Within LDA, trigonal Ta<sub>2</sub>Nb<sub>2</sub>CN<sub>3</sub> (P3m1, No. 156) is found to have a density of states N(E) averaged over approximately E<sub>F</sub> ± 0.2 eV of 0.532 states/eV per atom.